| Compound | System | Theory | Remark | Result |
|---|---|---|---|---|
| H in place of one Mo atom 1.1 Å below the Si-terminated tetragonal MoSi2(112) surface | H sits at the side of the vacancy, whose formation is included | r2SCAN+rVV10 on rescaled rev-vdW-DF2 geometries | the same calculation in rev-vdW-DF2 missed its lab check on pure metals; metastable, as the impurity lies lower away from the site | substitution energy (H taken from gaseous ½ H2, Mo returned to solid Mo) 3.33 eV; seg. energy (ref. like site at depth 5.0 Å, negative favors this site) -0.95 eV |
| Mg-substituted IrAl(110) (one Al replaced in the terminating Al/Ir plane) | - | rev-vdW-DF2 | this method missed its lab check on pure metals | E_sub (Mg replacing Al, solid Mg and Al as references) 0.55 eV; seg. energy (ref. like site at depth 4.4 Å, negative favors this site) -0.19 eV |
| Ru-substituted CoSi2(110) (one Co replaced in the terminating Co/Si plane) | - | rev-vdW-DF2 | this method missed its lab check on pure metals | substitution energy of Ru for Co relative to solid Ru and ferromagnetic bulk Co 0.03 eV; seg. energy (ref. like site at depth 3.8 Å, negative favors this site) -0.83 eV |
| S in place of one Si atom in the top plane of the Ru/Si-terminated CsCl-type RuSi(110) surface | S relaxes off the site | rev-vdW-DF2 | this method missed its lab check on pure metals | reaction energy for substituting S for Si, consuming H2S(g) and releasing H2(g) and Si(s) 0.43 eV; seg. energy (ref. like site at depth 4.2 Å, negative favors this site) -1.42 eV |